monoclinic hafnium oxide (#14), S at the O position, O site with 3 Hf ligands, mean bond length 2.08 Å, net spin moment 0 μB when the charge is +2 and 1 μB when it is +1 | HISS (remark: it has rearranged away from the named sites; one charge is never the lowest (negative U)) | configuration coordinate displacement ΔQ for the +2/+1 transition: 4.18 amu^½ Å | peak atomic displacement for the +2/+1 charge-state pair: 0.40 Å